B2GP-PLYP-D3(BJ)//ωB97X-D3(BJ) run on gaseous Cr(CO)4(PH3)⁺, quartet, cation of: tetracarbonyl(phosphine)chromium (remark: a ground state's spin is unsure; spin-contaminated) finished: electronic energy of the doublet relative to the quartet = -0.34 eV
r2SCAN run on indium nitride (InN) (P63mc, hexagonal), wurtzite phase, under uniaxial tensile stress in the [0001] direction finished: elastic strain energy per atom under a tensile strain of 1% = 0.9 meV atom⁻¹, elastic strain energy per atom under a tensile strain of 2.5% = 5.5 meV atom⁻¹, elastic strain energy per atom under a tensile strain of 5% = 22.5 meV atom⁻¹, elastic strain energy per atom under a tensile strain of 7.5% = 50.9 meV atom⁻¹, elastic strain energy per atom under a tensile strain of 10% = 90.1 meV atom⁻¹, elastic strain energy per atom under a tensile strain of 12.5% = 138.5 meV atom⁻¹
r2SCAN+rVV10 run on CH-substituted 1T-SnSe2 single layer, CH on the Se sublattice, free-standing (remark: one charge is never the lowest in HSE06 (negative U); such values missed their lab check) finished: (+1/0) donor level above the valence band = 0.52 eV, donor ionization energy (+1/0) = 0.59 eV, (+1/0) transition level referenced to vacuum = -5.82 eV, acceptor ionization energy (0/-1) = 0.40 eV, (0/-1) acceptor level below the conduction band = 0.71 eV, (0/-1) transition level referenced to vacuum = -5.94 eV
r2SCAN run on (110) surface of aluminum, initially bare, with 6.7 bromine atoms added per square nanometer, recoil ejection of AlBr from the surface, kick along the outward normal to the entire AlBr group with the ligands it shares with neighbours, 7 Al–Al, 1 Al–Br and 1 Br–Al surface bonds, Al 2.24 Å beneath the top atom, cell area 0.90 nm², 0 K (remark: this method missed its lab check on differences between elements' cohesive energies) finished: rigid separation energy of neutral AlBr from the surface (no atoms relaxed) = 2.89 eV
r2SCAN+rVV10//rev-vdW-DF2 run on H2(ads) → 2 H(ads) on Co/Si-terminated CoSi(100), H precoverage 17.9 nm⁻², periodic surface cell of 1.17 square nanometres (remark: the same calculation in rev-vdW-DF2 missed its lab check on clean surfaces' barriers; getting through the layer probably has a higher barrier; the slab's lower magnetic state isn't used; the top lies below the separated reactants or products) finished: reaction barrier measured from the adsorbed reactant = -0.02 eV, reverse activation energy relative to the separately adsorbed products = 0.12 eV, transition-state energy relative to the gas-phase reactant = -0.08 eV
HISS run on In-site vacancy near the interface of Al2O3 atop In-terminated InP(001), InP side of interface 1 (upper cation-terminated (001) face, against Al2O3), 3.5 Å deep, coordinated by 4 P (remark: one site in one model; one charge is only metastable; includes a wider rearrangement of the stack; the same calculation in HSE06 missed its lab check) finished: thermodynamic charge transition level ε(-1/-2) referenced to the InP valence band maximum = 1.84 eV
detailed balance with unit sticking on RPBE//rev-vdW-DF2 run on CO on η2-CuAl(001), Al/Cu termination, axes chosen so that b < c < a (remark: the same calculation in rev-vdW-DF2 missed its lab check on binding energies) finished: common logarithm of the desorption rate coefficient k_des in s⁻¹ at 200 °C = 11.0, common logarithm of the desorption rate coefficient k_des in s⁻¹ at 300 °C = 11.7, common logarithm of the desorption rate coefficient k_des in s⁻¹ at 400 °C = 12.1
r2SCAN run on In at the (11-24)[1-100] symmetric tilt grain boundary in hcp Ru, one solute atom per 0.65 nm² (remark: this method missed its lab check) finished: lowest segregation energy, referenced to a substitutional site in bulk Ru (negative values favour segregation) = -1.31 eV
r2SCAN run on InP (F-43m), ordered alloy with Cd on 1 of 8 In sites, neutral In7CdP8 cell of symmetry F-43m, in shear on (111) along [11-2], other stresses relaxed finished: Cauchy shear stress at 42% shear strain = 4.40 GPa, Cauchy shear stress at 45.5% shear strain = 4.36 GPa
PBEsol on r2SCAN geometries run on cobalt interstitial in amorphous La2O3, E_F at midgap (remark: not checked against measurements; a learned potential made the glass; this method may prefer other sites) finished: charge state with the lowest formation energy = 1 e
r2SCAN run on Al3Hf intermetallic (I4/mmm, tetragonal), tetragonal D0_22-ordered, space group I4/mmm (No. 139) (remark: not checked against measurements) finished: bulk ballistic conductance per unit area along [1-1-1] at 300 K = 0.485 ×10¹⁵ S/m²
r2SCAN ΔSCF on r2SCAN+rVV10 geometries run on a-HfO2 with OH coverage of 6.7 nm⁻², Al atom (bonded to C and 2 Cl, and to 2 O of the surface) of intact adsorbed AlMeCl2, 0.84 nm⁻² coverage (remark: not checked against measurements; one small patch, and a learned potential made the glass; partly dissociated, with a bond stretched by over 18%) finished: core-level Al 2p3/2 binding-energy shift (relative to Al bonded to C and 2 Cl in gaseous AlMeCl2) = -2.99 eV, initial-state part of the Al 2p3/2 shift (relative to Al bonded to C and 2 Cl in gaseous AlMeCl2) = -1.86 eV, final-state (screening) part of the Al 2p3/2 shift (relative to Al bonded to C and 2 Cl in gaseous AlMeCl2) = -1.13 eV
detailed balance with unit sticking on rev-vdW-DF2 run on Al(N(CH3)2)2(iPr-amd) adsorbed on Al-terminated Ni2Al3(10-11), iPr-amd: N,N'-diisopropylacetamidinate (remark: this method missed its lab check on binding energies) finished: common logarithm of the desorption rate coefficient k_des in s⁻¹ at 200 °C = -3.2, common logarithm of the desorption rate coefficient k_des in s⁻¹ at 300 °C = 1.3, common logarithm of the desorption rate coefficient k_des in s⁻¹ at 400 °C = 4.4
optB88-vdW//rev-vdW-DF2 run on the reaction Ir(cyclo[C(CHCH3)CHCHCHCH])(cod)* → Ir(cod)* + cyclo[C(CHCH3)CHCHCHCH]* on Ir(211), cod: 1,5-cyclooctadiene (remark: this method puts whole depositions too far uphill; an adsorbate's ring lies on the surface, and has nearly left its metal) finished: energy of reaction with all species adsorbed separately = -1.10 eV
binary-encounter-Bethe (BEB) theory on G0W0 levels//ωB97X-D3(BJ) run on gaseous NH2OH, name: hydroxylamine (remark: this method missed its lab check) finished: total electron ionization (EI) cross-section maximum = 4.86 Å²
r2SCAN on r2SCAN+rVV10 geometries run on free-standing (110) slab of polar orthorhombic (Pca21) Hf0.5Zr0.5O2 with 8 cation layers, [001] polar axis, layer-by-layer Hf/Zr ordering, peroxide-type O adsorption on both faces (1 added O per face per 37 Å²) (remark: not checked against measurements) finished: surface energy (mean of both faces, relative to the crystal and free O2 at 0 K) = 1.74 J/m2, formation energy relative to monoclinic P21/c bulk and gas-phase O2 at 0 K = 555.9 meV per cation, energy of the uncleaved crystal above the bulk monoclinic phase (space group P21/c) = 55.3 meV per cation, energy change on O2 uptake by the bare film to form peroxide, per oxygen atom added (negative if favored) = 0.047 eV, magnitude of the vacuum-level step across the film = 0.01 eV
HSE06 on r2SCAN geometries run on AlSb (F-43m) with a substitutional zinc concentration of 1.1×10²¹ cm⁻³ (6.25% of the aluminum sublattice), periodically arranged neutral impurities, cell dimensions from r2SCAN+rVV10 for the undoped crystal, no spin-orbit interaction (remark: not checked against measurements) finished: rigid-band Fermi energy measured downward from the valence band edge of the dopant-free host at matched hole density = 0.277 eV, DOS at the Fermi level in the rigid-band approximation (undoped host, same hole density) = 6.1e+21 per eV per cm³
DD-r2SCAN run on cubic diamond (C), Al–H complex (Al_C–H_i), N↑ − N↓ equivalent to 0 μB at q = 0 and 1 μB at q = -1 (remark: the pair isn't bound at some charges; one vibration describes it poorly; such values missed their lab check) finished: Huang–Rhys factor S for relaxation in charge state 0 from the geometry of charge state -1 = 13, effective harmonic phonon energy of the q = 0 potential energy curve in the 0/-1 configuration coordinate diagram = 136 meV, effective harmonic phonon energy of the q = -1 potential energy curve in the 0/-1 configuration coordinate diagram = 109 meV, 0 K emission peak width (FWHM) for capture of a VBM hole by the -1 charge state = 0.20 eV
r2SCAN+rVV10 run on polar orthorhombic Pca21 phase of Hf0.5Zr0.5O2 codoped with nitrogen on 3.12% and fluorine on 3.12% of the anion sites, fully relaxed at zero stress, one Hf16Zr16O60N2F2 special quasirandom structure, uniform switching path that exchanges the polar and spacer layers finished: mean displacement of the anion sublattice relative to the cation sublattice = 0.539 angstrom, average effective charge carried by an anion during switching = -1.94 e
r2SCAN run on tin at the Σ3 (111) coherent twin boundary with a [1-10] tilt axis in fcc rhodium, substitutional at Rh site, 3.2 solute atoms/nm² (remark: the solute's site lies off the boundary plane) finished: minimum Sn–Rh separation = 2.70 angstrom, q_Bader(Sn solute) = 0.90 e, additional expansion perpendicular to the boundary plane vs. the clean boundary = 0.10 angstrom
PBEsol on r2SCAN geometries run on Ti3SiC2 (P63/mmc, hexagonal), vacancy-mediated vanadium diffusion, replacing silicon, with a silicon-site vacancy as its partner finished: magnetic moment of V in the lowest-energy state = 0 μB
HSE06 run on diamond-cubic Ge (Fd-3m, cubic), In–P complex (In_Ge–P_Ge), lowest formation energy configuration for each q finished: ΔE_f (q = 0) at a hydrostatic volume change ΔV/V_0 = -1.5% = 42 meV, ΔE_f (q = 0) at a hydrostatic volume change ΔV/V_0 = +1.5% = -41 meV, formation energy at -2% (001) biaxial strain relative to the unstrained crystal, q = 0 = 67 meV, formation energy at +2% (001) biaxial strain relative to the unstrained crystal, q = 0 = -76 meV, strain-induced shift in formation energy for charge state q = 0, uniaxial stress along [110], ε = -1% = 17 meV, strain-induced shift in formation energy for charge state q = 0, uniaxial stress along [110], ε = +1% = -18 meV
HSE06 run on wurtzite AlN (P63mc, hexagonal), Ge–N complex (Ge_Al–N_i), charge -1, spin 1/2, about Cs symmetry, nucleus: N with 3 Al at 1.87 to 1.89 Å and 1 Ge at 1.96 Å, 1.96 Å from the atom with the most spin, mean of 2 alike (remark: this charge is never the stable one) finished: PAW-sphere p spin population of the atom = 0.078 electrons
PBEsol run on 3C-GaP, Zn–vacancy complex (Zn_Ga–V_Ga), at the lowest point of the migration energy curve (remark: the pair may not be bound; a rival form or path lies close; not checked against measurements) finished: lowest principal value of the defect elastic dipole, q = -4, Fermi energy at the valence-band maximum (expansion positive) = -8.9 eV, middle principal elastic dipole moment at charge -4, Fermi level at VBM (sign convention: positive expands the crystal) = -8.5 eV, highest principal component of the elastic dipole tensor, P_max (charge state -4, Fermi level at the valence band maximum, positive for expansion of the host) = -8.3 eV
HSE06 run on amorphous SiO2 on amorphous InGaZnO4 (model 2), Zn atom (bonded to 4 O at 1.93 to 2.12 Å; 1.9 Å from the defect's centre; 2.1 Å into the amorphous InGaZnO4 from the interface) at N on O's site with added H (charge +5; spin moment 1 μB; 0.9 Å into the amorphous InGaZnO4 from the interface) in a stack (remark: one small model of the interface; includes a wider rearrangement of the stack; an unsure alignment; atoms move off their sites) finished: ground-state Zn partial charge from intrinsic atomic orbitals = 1.52 e
transition-state theory on HSE06-D3(BJ)//r2SCAN+rVV10 run on fluorinated rutile TiO2(110) surface with 5.2 terminal and 5.2 bridging F atoms per nm², etch step *TiF + HF(g) → *TiF-F + H (on 1 O) (HF splitting its H-F bond), in-plane supercell area: 1.15 nm2 (remark: not checked against measurements; sensitive to the slab's thickness; the surface is metastable, as it has a lower form) finished: log10 r (r in s⁻¹ per free site) from the gas phase at 1 Torr, 25 °C = -16.6, log10 r (r in s⁻¹ per free site) from the gas phase at 1 Torr, 250 °C = -8.6, log10 r (r in s⁻¹ per free site) from the gas phase at 1 Torr, 600 °C = -4.2, log10 k (k in s⁻¹) at 25 °C, starting from the adsorbed state = -10.5, log10 k (k in s⁻¹) at 250 °C, starting from the adsorbed state = -1.1
HSE06 on r2SCAN geometries run on a-In-Zn-O (cation ratio In:Zn = 5:1), O atom (bonded to 1 In and 2 Zn; 3.14 Å from the defect) at an O vacancy with one H 3.4 Å away (charge -1; as H on metal; the missing O was bonded to 3 In and 1 Zn; the metals nearest to the vacant site are In at 1.7 Å, In at 2.0 Å, In at 2.4 Å, In at 2.5 Å and Zn at 3.7 Å) (remark: such values missed their lab check; a learned potential made the glass; the structure isn't a minimum in HSE06; it may ionize in a larger cell; metals trap two of the electrons, and in HSE06 such forms are almost never as stable as charge +1) finished: ¹⁷O quadrupole coupling constant (C_Q) = 4.10 MHz
r2SCAN+rVV10 run on polar orthorhombic (Pca21) ZrO2 with Ho on 6.25% of the cation sites and compensating vacancies on 1.56% of the O sites, fully relaxed at zero stress, one Zr30Ho2O63 special quasirandom structure, uniform switching path that exchanges the polar and spacer layers finished: mean displacement of the anion sublattice relative to the cation sublattice = 0.525 angstrom, average effective charge carried by an anion during switching = -1.97 e
r2SCAN with HSE06 band edges run on Ga7AlAs8 (F-43m), Be on Ga's site, an ordered alloy, on the 4a site with 4 As neighbours at a mean 2.46 Å, with the pure elements as reservoirs (remark: not checked against measurements) finished: formation energy ΔE_f with the Fermi level at the center of the bandgap = 0.32 eV, energetically most favorable charge state, Fermi level halfway between VBM and CBM = -1 e
r2SCAN run on cobalt silicide (CoSi2) (Fm-3m, cubic), vacancy-mediated Cd diffusion, replacing silicon, with a silicon-site vacancy as its partner (remark: not checked against measurements; a structure wasn't relaxed in its final electronic state; the host rearranges differently round the pair and the lone vacancy) finished: binding energy of the solute–vacancy pair (positive values mean binding) = 1.00 eV
r2SCAN + T-matrix run on ZnInGaO4 (R3m), Na on In's site, ordered model, charge -2 (remark: not checked against measurements; the defect's scattering is probably a little low; a charged defect's resonance can depend on the cell's size; the change in the bonds probably reaches beyond the atoms calculated; the real, disordered material conducts heat much less well) finished: first (lowest) phonon-scattering resonance frequency, from phase shifts, whether sharp or broad = 3.6 THz
r2SCAN+rVV10 run on Co monomer on Cu(100) with a quarter of the first-layer atoms replaced by Pb (remark: the adatom is metastable, as it's lower once it enters or rearranges the surface; the added element's arrangement is assumed) finished: shortest interatomic distance to Cu at the equilibrium adsorption site (lowest in energy) = 2.33 angstrom, perpendicular height over the clean surface's highest atom, in the most favorable site = 0.82 angstrom, Bader charge at the most stable site = 0.14 e, abs(μ_spin) on the adatom (Hirshfeld, lowest site) = 2.05 μB